DFT results

Rh3Pb2Se2 (R-3m), r2SCAN structure by HSE06 + Boltzmann transport with a constant mean free path (remark: not checked against measurements) -> transverse orbital magnetoresistance Δρ/ρ (averaged over three axes, with field times mean free path at 100 T nm) 0.48 %, transverse orbital magnetoresistance Δρ/ρ (averaged over three axes, with field times mean free path at 1000 T nm) 19 %, longitudinal orbital magnetoresistance Δρ/ρ (averaged over three axes, with field times mean free path at 100 T nm) 0.28 %, longitudinal orbital magnetoresistance Δρ/ρ (averaged over three axes, with field times mean free path at 1000 T nm) 14 %
one aluminum atom incorporated on the nickel sublattice of NiSi at 1.6 Å below the Ni/Si-terminated (010) face, crystal axes b, a, c in order of increasing length by BEEF-vdW on rescaled rev-vdW-DF2 geometries (remark: the same calculation in rev-vdW-DF2 missed its lab check on pure metals; metastable, as a structure with a displaced host atom lies lower) -> substitution energy (Al taken from solid Al, Ni returned to ferromagnetic solid Ni) 1.43 eV, segregation energy (from the like site 5.0 Å deep, negative if this site is favored) -0.44 eV
isolated slab with 8 metal-atom layers built from bulk P21/c HfO2 in the (110) orientation, adsorbate: O as peroxide, atoms added per face per cell: 1, cell area: 38 Å² by one-shot HSE06 on r2SCAN+rVV10 orbitals and geometries (remark: not checked against measurements; the k-mesh can miss a band edge) -> electron affinity (from the bulk band edge, mean of both faces) 1.60 eV
tetragonal (P42/nmc) ZrO2 with La on 12.5% of the cation sites and compensating vacancies on 3.12% of the O sites, with the dopants clustered on neighbouring sites, fully relaxed Zr28La4O62 supercell by r2SCAN+rVV10 (remark: the tetragonal cell is distorted, and is tetragonal only on average; the atoms moved further after the cell was relaxed, which leaves some stress) -> volume per cation site 34.83 Å³
rearrangement of surface-bound C6 from its cyclic to its open-chain isomer on the Al-terminated (110) facet of Al3Ti, chain-C6: a chain of bare carbon atoms, ring-C6: a ring of bare carbon atoms by harmonic transition-state theory on rev-vdW-DF2 (remark: this method missed its lab check on barriers; the surface itself rearranges) -> log10 of the forward rate constant in s⁻¹ (200 °C) 4.1, log10 of the forward rate constant in s⁻¹ (300 °C) 5.8, log10 of the forward rate constant in s⁻¹ (400 °C) 7.0, log10 of the backward rate constant in s⁻¹ (300 °C) 0.3
one Ir atom on free-standing monolayer 1H-MoS2 with Re in place of one Mo, at the transition state for passing through by r2SCAN+rVV10 -> distance from the sheet's mid-plane 0.81 Å, Bader charge of Ir 0.09 e, Hirshfeld moment of Ir 0.17 μB, net spin moment 0 μB, shortest Ir-S distance 2.27 Å, shortest Ir-Re distance 2.42 Å
clean (001) surface of monoclinic WO3, ordered monolayer of the carboxylic acid C5H10O2 (R-COOH → RCOO* + H*, R = butyl, H* on a surface anion) by rev-vdW-DF2 (remark: this kind of calculation missed its lab check; at one density or more, protons moved, so the layer isn't quite the equation's product) -> packing density with the lowest energy per molecule (out of 1.84 and 3.69) 1.84 molecules/nm²
bare W(110) versus hydroxylated monoclinic ZrO2(-111), with 4.5 bridging OH per nm², initial uptake of tetrakis(dimethylamido)hafnium after the inhibitor butanal (100 Pa; a full layer wherever it stays), precursor pressure at the surface 10 Pa by transition-state theory on r2SCAN+rVV10 (no better than guessing on published processes) (remark: this method missed its lab check on sticking probabilities; first steps on ideal surfaces, not a film's selectivity; this approach missed its lab check on selectivity; uptake on W(110) may be too high; uptake on ZrO2 is rough) -> log10 of the uptake rate on W(110) over that on ZrO2 (150 °C) -6.1, log10 of the uptake rate on W(110) over that on ZrO2 (250 °C) -16.5, log10 of the uptake rate on W(110) over that on ZrO2 (350 °C) -15.5
Cu solute atom at the [001] symmetric tilt Σ5 (210) grain boundary in face-centred cubic Rh, one impurity atom per 0.81 nm² by r2SCAN (remark: only its sign was checked against measurements; the host has moments that may be an artifact) -> Rice-Wang change in the work of separation per solute atom (negative if embrittling) (solute at its most stable site on either fracture surface) -0.55 eV, change in the work of separation per area (solute at its most stable site on either fracture surface) -0.11 J/m²
reaction Mo(PhEt)2* → Mo(cyclo[C(CHCH3)CHCHCHCHCH])(PhEt)* + H* on Mo(110) precovered with 9.1 O per nm², 1.75 nm² cell, PhEt: ethylbenzene by r2SCAN+rVV10//rev-vdW-DF2 (remark: the same calculation in rev-vdW-DF2 missed its lab check on clean surfaces' barriers; any barrier to entering the layer is left out) -> energy of the transition state relative to the gas-phase reactant -1.29 eV
third transition state for cleavage of the Ge–O bond in the GeO2 cluster model Ge(OH)3-OGeH3 by HF2⁻ in aqueous solution, 3 further explicit waters, etchant at 1 mol/L, associative path; at this point: Ge-O breaks by B3LYP-D4/C-PCM -> Ge-O distance (bond to the leaving group) 2.782 Å, magnitude of the imaginary frequency 65 cm-1
titanium silicide (Ti5Si3) (P6_3/mcm, No. 193), Ti interstitial (Ti_{i}) by PBEsol + transition-state theory with r2SCAN vibrations (remark: the same calculation in r2SCAN missed its lab check on diffusion in compounds; its lowest form is Ti on Si's site plus Si interstitial; a lower path may exist) -> log10 of the defect's own diffusion coefficient in cm²/s at 300 °C (in the basal plane) -23.5
oxygen vacancy near the a-La2O3/a-SiO2 interface, 0.5 Å into the amorphous La2O3 from interface 1, total charge 0, reaction: the O vacancy + H2 → 2 H on its cations by HSE06 (remark: one path at one site in one model; not checked against measurements) -> forward barrier 0.18 eV, reverse barrier 1.03 eV, reaction energy (final less initial state) -0.84 eV
otherwise clean Ge(001)-2×1 with an in-plane strain of +1.5%, reaction Cl* + H* → HCl(g) (recombinative desorption) at neighbouring atoms of two dimers in one row (Ge-Cl and Ge-H), 2.64 nm² surface cell by RPBE//r2SCAN+rVV10 (remark: not checked against measurements) -> reaction energy (to the separated products) 1.17 eV, reaction energy (to the adsorbed products, before desorption) 1.17 eV, desorption energy of the gaseous product 0.00 eV
[1-210] symmetric tilt grain boundary with (10-14) boundary plane in hcp Re by RPBE (remark: not checked against measurements) -> work of separation 4.74 J/m²
amorphous In-Ga-Zn oxide (In:Ga:Zn = 4:2:3), Zn atom (with a share of the trapped electrons; neighbours O at 1.93, 1.95 and 2.08 Å; nearest metal Ga at 2.53 Å; 1.68 Å from the defect) at an O vacancy (charge 0; the missing O was bonded to 1 In, 1 Ga and 1 Zn; nearest metals Ga at 1.6 Å, Zn at 1.7 Å, In at 2.3 Å, In at 3.0 Å and Zn at 3.1 Å) by HSE06 ΔSCF on r2SCAN geometries (remark: not checked against measurements; a learned potential made the glass) -> core-level Zn 2p binding-energy shift (relative to its element's mean in the defect-free film) -0.20 eV
gas-phase dissociation Si(O)Me2 → Si(O)Me + CH3 by ωB97M-V//ωB97X-D3(BJ) (remark: not checked against measurements) -> bond dissociation energy at 0 K 3.67 eV
gas-phase reaction CoCp2 → Co + [CH]1[CH][CH][CH]([CH]2[CH][CH][CH][CH]2)[CH]1 by PBE0-D3(BJ) (remark: the same calculation in ωB97M-V missed its lab check on main-group barriers; the saddle lies below the separated products; a ground state's spin is unsure; a bond opens before this saddle, over an unknown barrier; the products need a change of spin) -> activation enthalpy at 298 K (one step) 271.8 kJ/mol, activation entropy at 298 K and 1 bar (one step) -2 J/(mol K)
a-InZnO (In:Zn = 1:1), In atom (bonded to 5 O; to 4 O without the defect; 1.88 Å from the defect) at an O vacancy (charge +2; the missing O was bonded to 3 In; nearest metals In at 1.9 Å, In at 2.1 Å, In at 2.6 Å, Zn at 2.9 Å and Zn at 3.3 Å) by r2SCAN (remark: not checked against measurements; a learned potential made the glass; without the cell's charged background, about 0.2 eV higher per unit of positive charge; with the core hole its sign may differ) -> initial-state In 1s binding-energy shift (relative to its element's mean in the defect-free film) 0.14 eV, initial-state In 1s binding-energy shift (relative to the same atom without the defect) -0.10 eV
loss of one O atom from adsorbed N2O to the Co(0001) surface, leaving N2* and O* by RPBE//rev-vdW-DF2 (remark: the reactant is unbound in this method, so this means little) -> activation barrier from the adsorbed reactant 0.06 eV
lanthanum arsenide (La4As3) (I-43d, No. 220), r2SCAN-optimized geometry by HSE06 + Boltzmann transport with a constant mean free path (remark: not checked against measurements; without dispersion, so weakly bound layers or chains may lie too far apart) -> transverse orbital magnetoresistance Δρ/ρ (averaged over three axes, with field times mean free path at 100 T nm) 2.5 %, transverse orbital magnetoresistance Δρ/ρ (averaged over three axes, with field times mean free path at 1000 T nm) 65 %, longitudinal orbital magnetoresistance Δρ/ρ (averaged over three axes, with field times mean free path at 100 T nm) 1.5 %, longitudinal orbital magnetoresistance Δρ/ρ (averaged over three axes, with field times mean free path at 1000 T nm) 14 %
In2O3 in the amorphous state, O atom (bonded to 4 In; 2.99 Å from the defect) at interstitial H (charge +1; as a hydroxyl; nearest metals In at 2.6 Å, In at 2.6 Å, In at 2.9 Å, In at 3.0 Å and In at 3.2 Å) by r2SCAN (remark: such values missed their lab check; a learned potential made the glass) -> quadrupole coupling C_Q of ¹⁷O 2.49 MHz, field-gradient asymmetry η 0.66
CNH2 on the Al/Rh-terminated (110) surface of RhAl by r2SCAN+rVV10//rev-vdW-DF2 (remark: the same calculation in rev-vdW-DF2 missed its lab check) -> formation energy (against CH4(g), NH3(g) and H2(g)) 1.61 eV
indium antimonide (InSb) (F-43m, No. 216), γ-line for a rigid shift of 1/6[11-2] on the (111) plane, glide set, on the plane adjacent to a pre-existing intrinsic stacking fault, as in twinning by r2SCAN (remark: not checked against measurements) -> unstable stacking fault energy (relaxed only along the normal, relative to the perfect crystal) 926 mJ/m², fraction of the slip at the energy's maximum (relaxed only along the normal) 0.5, greatest restoring stress (relaxed only along the normal) 11.11 GPa, fault energy after the whole slip (relaxed only along the normal, relative to the perfect crystal) 36.4 mJ/m²